karrooite (MgO<sub>5</sub>Ti<sub>2</sub>) in Cmcm, (001) surface, t<sub>film</sub> = 10.1 Å | DFT (PBEsol) | theoretical smallest direct gap: 2.512 eV [measured: bulk MgO5Ti2 (pseudobrookite, Cmcm): band gap = 3.4 eV]